At the DFT (r2SCAN) level, Ba2 F14 Sr2 Zn3 (space group No. 143) shows an energy relative to the composition-weighted average of Sr₄Zn₃F₁₄ and Ba₄Zn₃F₁₄ in their P-62m forms of 3.197 meV/atom.
At the DFT (PBEsol) level, Ba3SrZn3F14 (space group P31m) shows an energy relative to the composition-weighted average of Sr₄Zn₃F₁₄ and Ba₄Zn₃F₁₄ in their P-62m forms of -8.334 meV/atom.